DFT results

the reaction Al(CH3CH(CH2)CH3)(Cp)* → Al(CH3CH(CH2)CH3)* + (Cp)* on Al/Ru-terminated RuAl(110)
functional: rev-vdW-DF2
TS Al···C distance (bond cleavage): 2.80 Å
magnitude of the imaginary frequency at the transition state in the rigid-slab approximation: 118 cm⁻¹
net Bader charge on the adsorbate in the activated complex: 0.26 e
zero-point energy correction to the forward activation energy: -0.02 eV